[DFT (LDA)] FeCoPtNi (#47), +1% uniaxial strain along [010] (remark: doubtful): mean Fermi velocity = 3.381 10⁵ m/s
[GW (G₀W₀@PBEsol)] Y₂InGaO₆ (#187), at 3 GPa: calculated band gap = 3.68 eV